First-principles data

Calculations on the etch step CH2F2(g) → CH2F (on 1 Al and 1 O) + F (on 1 Al) (CH2F2 breaking its C-F bond) on bare amorphous Al2O3 (1.11 nm² cell) with r²SCAN+rVV10 (remark: one patch of a glass that a learned potential made; charges from the smooth valence density) yield an atoms-in-molecules charge on the reacting oxygen atom in the transition structure of -1.50 e, an atoms-in-molecules charge on the reacting aluminum atom in the transition structure of 2.49 e, an atoms-in-molecules charge on the reacting carbon atom in the transition structure of 0.73 e and an atoms-in-molecules charge on the reacting fluorine atom in the transition structure of -0.79 e. With r²SCAN+rVV10, we obtain for the reaction O-AlBr2* + NH3 → O-AlBr(NH2)* + HBr (co-reactant's ligand exchange; following O-H* + AlBr3 → O-AlBr2* + HBr; the grafted Al is bonded to one O and one OH of the surface) on (101) face of α-cristobalite (SiO2) bearing 4.9 single silanols (≡Si–OH) per square nanometre (slab area 1.63 nm² per cell) (remark: the saddle covers only part of the step; the saddle may be that of another motion; charges from the smooth valence density) an effective Bader charge at the TS geometry of the O atom taking part in the reaction of -1.45 e, an effective Bader charge at the TS geometry of the Al atom taking part in the reaction of 2.39 e, an effective Bader charge at the TS geometry of the Br atom taking part in the reaction of -0.69 e and an effective Bader charge at the TS geometry of the N atom taking part in the reaction of -1.65 e.